DFT results

r2SCAN predicts that Al5As4Sb (space group I-4) has a G_VRH of 42.14 GPa, a Hill-averaged Young's modulus of 105.7 GPa, a C11 of 119.0 GPa, a C12 of 42.99 GPa and a C13 of 52.20 GPa.

SevenNet-l3i5 (machine-learned potential) gives tetragonal FeCo₃Cd₄ (space group P4/mmm) (remark: doubtful: it relaxed to a cell whose proportions differ from the given one's by over 8%) a G_VRH of 32.15 GPa, a Hill-averaged Young's modulus of 89.02 GPa, a C11 of 151.7 GPa, a C12 of 102.5 GPa, a C13 of 128.2 GPa and a C33 of 150.1 GPa.

SevenNet-0+D3(BJ) (machine-learned potential) gives orthorhombic Cs₂Na₂ZrSe₄ (space group C222) a G_VRH of 7.49 GPa, a Hill-averaged Young's modulus of 19.30 GPa, a ν (Hill average) of 0.289, a longitudinal acoustic velocity (polycrystalline average) of 2.578 km s⁻¹, a polycrystalline transverse sound velocity of 1.405 km s⁻¹ and a Debye temperature (elastic) of 142.7 K.

PBEsol predicts that trigonal SrMnF₆ (space group P312) has a G_VRH of 12.92 GPa, a Hill-averaged Young's modulus of 34.74 GPa, a C11 of 44.33 GPa, a C12 of 25.80 GPa, a C13 of 34.18 GPa and a C33 of 76.81 GPa.

PBEsol predicts that rhombohedral Sb₄Te₃ (space group R3̄m) has a G_VRH of 25.48 GPa, a Hill-averaged Young's modulus of 64.13 GPa, a C11 of 82.11 GPa, a C12 of 27.26 GPa, a C13 of 31.97 GPa and a C33 of 56.15 GPa.

PET-OMat-S (machine-learned potential) predicts that rhombohedral Y₂RuCo₃ (space group R3̄m) has a G_VRH of 34.04 GPa, a Hill-averaged Young's modulus of 92.45 GPa, a C11 of 160.0 GPa, a C12 of 84.58 GPa, a C13 of 84.42 GPa and a C33 of 148.8 GPa.

PET-OMat-S (machine-learned potential) gives tetragonal AgCo₄ (space group I4/m) a G_VRH of 59.48 GPa, a Hill-averaged Young's modulus of 158.7 GPa, a C11 of 226.3 GPa, a C12 of 111.2 GPa, a C13 of 139.4 GPa and a C33 of 204.8 GPa.

rev-vdW-DF2 gives alpha-cristobalite GeO₂ a G_VRH of 24.35 GPa, a Hill-averaged Young's modulus of 56.69 GPa, a C11 of 65.53 GPa, a C12 of 4.76 GPa and a C13 of 17.53 GPa. Measurements on GeO2 (amorphous) find a Young's modulus of 43 GPa. Measurements on GeO2 (tetragonal, P42/mnm) find a shear modulus of 150 GPa (isotropic average).

PET-MAD-S 1.6 (machine-learned potential) gives tetragonal CaLaSe₂ (space group P4/mmm) a G_VRH of 34.29 GPa, a Hill-averaged Young's modulus of 87.47 GPa, a C11 of 109.5 GPa, a C12 of 67.10 GPa, a C13 of 21.39 GPa and a C33 of 146.2 GPa.

r2SCAN predicts that Mg2ScSbO6 (space group R3) has a G_VRH of 99.74 GPa, a Hill-averaged Young's modulus of 251.3 GPa, a C11 of 313.8 GPa, a C12 of 120.9 GPa and a C13 of 104.3 GPa.

EAM (force field) gives W5Mo3 (space group P4/mmm) a G_VRH of 142.3 GPa, a Hill-averaged Young's modulus of 366.9 GPa, a C11 of 485.2 GPa, a C12 of 191.0 GPa, a C13 of 192.2 GPa and a C33 of 487.8 GPa.

MACE-MPA-0 (machine-learned potential) predicts that monoclinic Ru₂Co₂Al₇ (space group C2/m) (remark: doubtful: it relaxed to a cell whose proportions differ from the given one's by over 8%) has a G_VRH of 62.83 GPa, a Hill-averaged Young's modulus of 164.4 GPa, a ν (Hill average) of 0.308, a longitudinal acoustic velocity (polycrystalline average) of 6.446 km s⁻¹, a polycrystalline transverse sound velocity of 3.394 km s⁻¹ and a Debye temperature (elastic) of 467.8 K.

MACE-MPA-0 (machine-learned potential) predicts that cubic Ni₇Cd (space group Fm3̄m) (on the lattice of Ni7Zn) has a G_VRH of 93.77 GPa, a Hill-averaged Young's modulus of 249.7 GPa, a C11 of 312.6 GPa, a C12 of 213.3 GPa, a C44 of 143.3 GPa and a ν (Hill average) of 0.331.

PBEsol gives monoclinic Cs₃Nb₂S₁₁ (space group C2/c) a G_VRH of 5.37 GPa, a Hill-averaged Young's modulus of 13.79 GPa, a ν (Hill average) of 0.285, a longitudinal acoustic velocity (polycrystalline average) of 2.330 km s⁻¹ and a polycrystalline transverse sound velocity of 1.278 km s⁻¹.

PBEsol predicts that hexagonal CeNiSi (space group P6₃/mmc) has a G_VRH of 40.13 GPa, a Hill-averaged Young's modulus of 107.7 GPa, a C11 of 190.8 GPa, a C12 of 110.2 GPa, a C13 of 86.29 GPa and a C33 of 118.8 GPa.

PET-OMat-S (machine-learned potential) gives tetragonal BaYFeNiO₅ (space group P4mm) a G_VRH of 58.89 GPa, a Hill-averaged Young's modulus of 153.3 GPa, a C11 of 226.3 GPa, a C12 of 146.4 GPa, a C13 of 68.08 GPa and a C33 of 177.8 GPa.

PET-OMat-S (machine-learned potential) gives orthorhombic WTi₂IrO₈ (space group Cmm2) a G_VRH of 85.16 GPa, a Hill-averaged Young's modulus of 226.5 GPa, a ν (Hill average) of 0.330, a longitudinal acoustic velocity (polycrystalline average) of 6.724 km s⁻¹, a polycrystalline transverse sound velocity of 3.387 km s⁻¹ and a Debye temperature (elastic) of 505.7 K.

PET-OMat-S (machine-learned potential) predicts that SrMgAl4 (space group P6/mmm) (on the lattice of SrMgGa4) has a G_VRH of 25.16 GPa, a Hill-averaged Young's modulus of 65.41 GPa, a ν (Hill average) of 0.300, a longitudinal acoustic velocity (polycrystalline average) of 5.618 km s⁻¹, a polycrystalline transverse sound velocity of 3.003 km s⁻¹ and a Debye temperature (elastic) of 357.4 K.

MACE-MPA-0 (machine-learned potential) predicts that In3Ga2P5 (space group I-4m2) has a G_VRH of 34.42 GPa, a Hill-averaged Young's modulus of 89.19 GPa, a C11 of 122.6 GPa, a C12 of 35.60 GPa, a C13 of 57.53 GPa and a C33 of 108.7 GPa.

PET-OMat-S (machine-learned potential) predicts that Gd₃Ga₅O₁₂ garnet has a G_VRH of 77.21 GPa, a Hill-averaged Young's modulus of 197.8 GPa, a C11 of 248.3 GPa, a C12 of 101.9 GPa, a C44 of 79.99 GPa and a ν (Hill average) of 0.281. In the lab, Gd3Ga5O12 (Ia-3d) shows a shear modulus of 88.25 GPa (garnet, single crystal, 298 K, Hill average of single-crystal constants, adiabatic, ultrasonic pulse), a Young's modulus of 225 GPa (garnet, single crystal, average from measured elastic constants, Brillouin scattering), a C11 of 285 GPa (garnet, single crystal, 298 K), a C12 of 114 GPa (garnet, single crystal, 298 K), a C44 of 90.4 GPa (garnet) and a Poisson's ratio of 0.28 (garnet, single crystal).

MACE-MPA-0 (machine-learned potential) gives triclinic AlPS₂Se₂ (space group P1) a G_VRH of 12.36 GPa, a Hill-averaged Young's modulus of 30.62 GPa, a ν (Hill average) of 0.239, a longitudinal acoustic velocity (polycrystalline average) of 3.450 km s⁻¹, a polycrystalline transverse sound velocity of 2.020 km s⁻¹ and a Debye temperature (elastic) of 226.3 K.

PET-MAD-S 1.6 (machine-learned potential) gives Rb2CaBr2I2 (space group I4/mmm) a G_VRH of 6.84 GPa, a Hill-averaged Young's modulus of 17.66 GPa, a C11 of 34.14 GPa, a C12 of 6.82 GPa, a C13 of 5.41 GPa and a C33 of 24.54 GPa.

Stillinger-Weber (force field) predicts that Cd6SSe2Te3 (space group Pmm2) has a G_VRH of 24.96 GPa, a Hill-averaged Young's modulus of 63.80 GPa, a ν (Hill average) of 0.278, a longitudinal acoustic velocity (polycrystalline average) of 3.769 km s⁻¹, a polycrystalline transverse sound velocity of 2.089 km s⁻¹ and a Debye temperature (elastic) of 222.5 K.

rVV10 predicts that triclinic C₄H₆Cl₁₀Sn₄ (space group P1̄) has a G_VRH of 5.93 GPa, a Hill-averaged Young's modulus of 15.40 GPa and a ν (Hill average) of 0.298.

MACE-MPA-0 (machine-learned potential) gives TiMnFePt (space group F-43m) a G_VRH of 47.42 GPa, a Hill-averaged Young's modulus of 130.3 GPa, a C11 of 194.8 GPa, a C12 of 162.1 GPa, a C44 of 93.18 GPa and a ν (Hill average) of 0.374.

SevenNet-l3i5 (machine-learned potential) gives orthorhombic Ce₂GaAl₄Si (space group Amm2) (remark: doubtful: it relaxed to a cell whose proportions differ from the given one's by over 8%) a G_VRH of 33.91 GPa, a Hill-averaged Young's modulus of 89.09 GPa, a ν (Hill average) of 0.314, a longitudinal acoustic velocity (polycrystalline average) of 4.957 km s⁻¹, a polycrystalline transverse sound velocity of 2.583 km s⁻¹ and a Debye temperature (elastic) of 317.8 K.

PET-OMat-S (machine-learned potential) gives monoclinic BaC₂ (space group C2/c) a G_VRH of 11.19 GPa, a Hill-averaged Young's modulus of 30.63 GPa, a ν (Hill average) of 0.369, a longitudinal acoustic velocity (polycrystalline average) of 3.791 km s⁻¹, a polycrystalline transverse sound velocity of 1.729 km s⁻¹ and a Debye temperature (elastic) of 201.5 K.

SevenNet-l3i5 (machine-learned potential) predicts that Mn3Pt (space group Pm-3n) has a G_VRH of 26.90 GPa, a Hill-averaged Young's modulus of 75.14 GPa, a C11 of 157.2 GPa, a C12 of 103.3 GPa, a C44 of 26.88 GPa and a ν (Hill average) of 0.397.

PET-OMat-S (machine-learned potential) predicts that trigonal EuLaPd₂As₂ (space group P3̄m1) has a G_VRH of 31.43 GPa, a Hill-averaged Young's modulus of 83.07 GPa, a C11 of 150.8 GPa, a C12 of 89.19 GPa, a C13 of 45.37 GPa and a C33 of 86.74 GPa.

PET-OMat-S (machine-learned potential) predicts that cubic LaAu (space group Pm3̄m) has a G_VRH of 21.33 GPa, a Hill-averaged Young's modulus of 57.81 GPa, an energy per atom referenced to the Pnma structure of 50.86 meV/atom, a ν (Hill average) of 0.355, a longitudinal acoustic velocity (polycrystalline average) of 3.038 km s⁻¹ and a polycrystalline transverse sound velocity of 1.442 km s⁻¹.

PET-OMat-S (machine-learned potential) predicts that cubic CsVCl₆ (space group F4̄3m) has a G_VRH of 1.28 GPa, a Hill-averaged Young's modulus of 3.52 GPa, a C11 of 5.71 GPa, a C12 of 4.13 GPa, a C44 of 1.77 GPa and a ν (Hill average) of 0.374.

SevenNet-l3i5 (machine-learned potential) predicts that orthorhombic CaAgZnSi₂ (space group F222) (F222 order) has a G_VRH of 26.76 GPa, a Hill-averaged Young's modulus of 71.37 GPa, a largest normal-mode wavenumber at the simulation cell's Brillouin-zone center of 448.6 cm-1, an E − E(I4̄m2 ordering) of 4.081 meV/atom, a ν (Hill average) of 0.334 and a longitudinal acoustic velocity (polycrystalline average) of 4.734 km s⁻¹.